| crystal | system | functional | remark | result |
|---|---|---|---|---|
| the reaction Rh(cyclo[CH2CH2CHCHCH2CHCHCH])(acac)* → Rh(acac)* + cyclo[CH2CH2CHCHCH2CHCHCH]* on Rh(100) | acac: acetylacetonate | harmonic transition-state theory on rev-vdW-DF2 | this method missed its lab check on barriers; only an estimate, as no saddle converged | log10 of the forward rate constant in s⁻¹ at 200 °C 1.2; log10 of the forward rate constant in s⁻¹ at 300 °C 3.4; log10 of the forward rate constant in s⁻¹ at 400 °C 5.0; log10 of the reverse rate constant in s⁻¹ at 300 °C, per site at unit coverages 0.1 |
| reaction Ir(EtCp)(cod)* + O* → Ir(cyclo[CCH2CH2CHCHCH2CH2CH])(EtCp)* + OH* on Ir(211) | cod: 1,5-cyclooctadiene | harmonic transition-state theory on optB88-vdW//rev-vdW-DF2 | the same calculation in rev-vdW-DF2 missed its lab check on barriers; an adsorbate's ring lies on the surface, and has nearly left its metal; the barrier may be far too high, as the path may not begin at the reactant's lowest pose | log10 of the forward rate constant in s⁻¹ at 200 °C, per site at unit coverages 3.0; log10 of the forward rate constant in s⁻¹ at 300 °C, per site at unit coverages 4.7; log10 of the forward rate constant in s⁻¹ at 400 °C, per site at unit coverages 5.9; log10 of the reverse rate constant in s⁻¹ at 300 °C, per site at unit coverages -6.4 |